Simulation summary

Compound  Space group  System  Method  Remark  Result
HgCd3S4  P-43m  holes  r2SCAN + SOC  The undoped crystal's own electrons and holes change the coefficient by 10 μV/K or more up to 10¹⁸ per cm³ at 900 K, and the second set's often at heavier doping and lower temperature too. Those values hang on the gap, and on giving electrons and holes the same relaxation time. r2SCAN usually makes a gap too narrow. HSE06 gives these bands a gap of 1.65 eV  highest power factor over relaxation time (300 K) 16 ×10¹⁰ W/(m K² s); highest power factor over relaxation time (600 K) 45 ×10¹⁰ W/(m K² s); highest power factor over relaxation time (900 K) 78 ×10¹⁰ W/(m K² s)
AgCuIn2Se4  I-42m  electrons  HSE06 + SOC  -  highest power factor over relaxation time (with a coefficient of at least 100 microvolt per K, 900 K) 5.5 ×10¹⁰ W/(m K² s)
cubic CsCdCl3  Pm-3m  electrons  r2SCAN + SOC  -  highest power factor over relaxation time (300 K) 2.2 ×10¹⁰ W/(m K² s); highest power factor over relaxation time (600 K) 6.1 ×10¹⁰ W/(m K² s); highest power factor over relaxation time (900 K) 11 ×10¹⁰ W/(m K² s)
MgZrO3 (magnesium zirconate)  R3c, No. 161  electrons as charge carriers  r2SCAN + SOC  -  highest power factor over relaxation time (300 K) 35 ×10¹⁰ W/(m K² s); highest power factor over relaxation time (600 K) 58 ×10¹⁰ W/(m K² s); highest power factor over relaxation time (900 K) 66 ×10¹⁰ W/(m K² s)
Ca2AsI  R-3m  electrons  r2SCAN + SOC  -  highest power factor over relaxation time (300 K) 11 ×10¹⁰ W/(m K² s); highest power factor over relaxation time (600 K) 29 ×10¹⁰ W/(m K² s); highest power factor over relaxation time (900 K) 51 ×10¹⁰ W/(m K² s)
stannite HgCu2GeS4  I-42m, No. 121  electrons as charge carriers  HSE06 + SOC  -  highest power factor over relaxation time (with a coefficient of at least 100 microvolt per K, 600 K) 4.2 ×10¹⁰ W/(m K² s); highest power factor over relaxation time (with a coefficient of at least 100 microvolt per K, 900 K) 9.6 ×10¹⁰ W/(m K² s)
CdGeAsP  I212121, No. 24  free holes  r2SCAN + SOC  The undoped crystal's own electrons and holes change the coefficient by 10 μV/K or more up to 10¹⁸ per cm³ at 900 K, and the second set's often at heavier doping and lower temperature too. Those values hang on the gap, and on giving electrons and holes the same relaxation time. r2SCAN usually makes a gap too narrow. HSE06 gives these bands a gap of 1.07 eV  highest power factor over relaxation time (300 K) 9.0 ×10¹⁰ W/(m K² s); highest power factor over relaxation time (600 K) 31 ×10¹⁰ W/(m K² s); highest power factor over relaxation time (900 K) 55 ×10¹⁰ W/(m K² s)
InB5O10H2  C2, No. 5  electrons as charge carriers  HSE06 + SOC  -  highest power factor over relaxation time (300 K) 3.7 ×10¹⁰ W/(m K² s); highest power factor over relaxation time (600 K) 6.6 ×10¹⁰ W/(m K² s); highest power factor over relaxation time (900 K) 6.8 ×10¹⁰ W/(m K² s)
ZnCa2P2  Cmc21, No. 36  free holes  HSE06 + SOC  -  highest power factor over relaxation time (300 K) 7.1 ×10¹⁰ W/(m K² s); highest power factor over relaxation time (600 K) 23 ×10¹⁰ W/(m K² s); highest power factor over relaxation time (900 K) 41 ×10¹⁰ W/(m K² s)
InScF6  R-3, No. 148  free holes  HSE06 + SOC  The holes are so heavy that they may hop rather than move in bands, which the calculation assumes  highest power factor over relaxation time (300 K) 17 ×10¹⁰ W/(m K² s); highest power factor over relaxation time (600 K) 16 ×10¹⁰ W/(m K² s); highest power factor over relaxation time (900 K) 15 ×10¹⁰ W/(m K² s)
Zn2SnSiAs4  I-4  holes  HSE06 + SOC  -  highest power factor over relaxation time (300 K) 8.5 ×10¹⁰ W/(m K² s); highest power factor over relaxation time (600 K) 31 ×10¹⁰ W/(m K² s); highest power factor over relaxation time (900 K) 60 ×10¹⁰ W/(m K² s)
P2TeSe6  R3, No. 146  free holes  r2SCAN + SOC  The undoped crystal's own electrons and holes change the coefficient by 10 μV/K or more up to 10¹⁸ per cm³ at 900 K, and the second set's often at heavier doping and lower temperature too. Those values hang on the gap, and on giving electrons and holes the same relaxation time. r2SCAN usually makes a gap too narrow. HSE06 gives these bands a gap of 1.58 eV  highest power factor over relaxation time (300 K) 16 ×10¹⁰ W/(m K² s); highest power factor over relaxation time (600 K) 31 ×10¹⁰ W/(m K² s); highest power factor over relaxation time (900 K) 35 ×10¹⁰ W/(m K² s)
Sc2TeSe2  Immm, No. 71  electrons as charge carriers  HSE06 + SOC  -  highest power factor over relaxation time (300 K) 14 ×10¹⁰ W/(m K² s); highest power factor over relaxation time (600 K) 35 ×10¹⁰ W/(m K² s); highest power factor over relaxation time (900 K) 62 ×10¹⁰ W/(m K² s)
huntite-type erbium aluminum borate  -  electrons as charge carriers  r2SCAN + SOC  -  highest power factor over relaxation time (300 K) 13 ×10¹⁰ W/(m K² s); highest power factor over relaxation time (600 K) 17 ×10¹⁰ W/(m K² s); highest power factor over relaxation time (900 K) 16 ×10¹⁰ W/(m K² s)
GaSr2GeN  P21/m, No. 11  free holes  HSE06 + SOC  -  highest power factor over relaxation time (with a coefficient of at least 100 microvolt per K, 300 K) 8.6 ×10¹⁰ W/(m K² s)
SnBa2OF6  Cc, No. 9  electrons as charge carriers  HSE06 + SOC  -  highest power factor over relaxation time (300 K) 3.4 ×10¹⁰ W/(m K² s); highest power factor over relaxation time (600 K) 9.1 ×10¹⁰ W/(m K² s); highest power factor over relaxation time (900 K) 16 ×10¹⁰ W/(m K² s)
Sn3PbTe4  Cmmm, No. 65  electrons as charge carriers  r2SCAN + SOC  The undoped crystal's own electrons and holes change the coefficient by 10 μV/K or more up to 10¹⁹ per cm³ at 300 K, up to 10¹⁹ at 600 K and up to 10²⁰ at 900 K, and the second set's often at heavier doping and lower temperature too. Those values, of which some even have their sign reversed, hang on the gap, and on giving electrons and holes the same relaxation time. r2SCAN usually makes a gap too narrow. HSE06 gives these bands a gap of 0.05 eV  highest power factor over relaxation time (with a coefficient of at least 100 microvolt per K, 300 K) 3.4 ×10¹⁰ W/(m K² s); highest power factor over relaxation time (with a coefficient of at least 100 microvolt per K, 600 K) 70 ×10¹⁰ W/(m K² s)
Ti4SrBa3O12  I4mm, No. 107  electrons as charge carriers  HSE06 + SOC  -  highest power factor over relaxation time (300 K) 9.1 ×10¹⁰ W/(m K² s); highest power factor over relaxation time (600 K) 23 ×10¹⁰ W/(m K² s); highest power factor over relaxation time (900 K) 38 ×10¹⁰ W/(m K² s)
BeSnAsP  I212121  electrons  HSE06 + SOC  -  highest power factor over relaxation time (with a coefficient of at least 100 microvolt per K, 300 K) 7.7 ×10¹⁰ W/(m K² s); highest power factor over relaxation time (with a coefficient of at least 100 microvolt per K, 600 K) 32 ×10¹⁰ W/(m K² s)
BaCl2·2H2O  P21/c, No. 14  electrons as charge carriers  HSE06 + SOC  -  highest power factor over relaxation time (300 K) 2.7 ×10¹⁰ W/(m K² s); highest power factor over relaxation time (600 K) 7.2 ×10¹⁰ W/(m K² s); highest power factor over relaxation time (900 K) 13 ×10¹⁰ W/(m K² s)
MgCa3O4  Cmmm, No. 65  free holes  HSE06 + SOC  -  highest power factor over relaxation time (300 K) 17 ×10¹⁰ W/(m K² s); highest power factor over relaxation time (600 K) 46 ×10¹⁰ W/(m K² s); highest power factor over relaxation time (900 K) 69 ×10¹⁰ W/(m K² s)
In2Ag2SiSe6  Cc, No. 9  free holes  HSE06 + SOC  -  highest power factor over relaxation time (300 K) 7.7 ×10¹⁰ W/(m K² s); highest power factor over relaxation time (600 K) 19 ×10¹⁰ W/(m K² s); highest power factor over relaxation time (900 K) 26 ×10¹⁰ W/(m K² s)
GaInCu2S4  I-42m, No. 121  free holes  r2SCAN + SOC  The undoped crystal's own electrons and holes change the coefficient by 10 μV/K or more up to 10¹⁸ per cm³ at 600 K and up to 10¹⁹ at 900 K, and the second set's often at heavier doping and lower temperature too. Those values, of which some even have their sign reversed, hang on the gap, and on giving electrons and holes the same relaxation time. r2SCAN usually makes a gap too narrow. HSE06 gives these bands a gap of 1.42 eV  highest power factor over relaxation time (with a coefficient of at least 100 microvolt per K, 300 K) 14 ×10¹⁰ W/(m K² s)
Sb2AsSe2  C2/m, No. 12  free holes  HSE06 + SOC  -  highest power factor over relaxation time (300 K) 5.0 ×10¹⁰ W/(m K² s); highest power factor over relaxation time (600 K) 15 ×10¹⁰ W/(m K² s); highest power factor over relaxation time (900 K) 26 ×10¹⁰ W/(m K² s)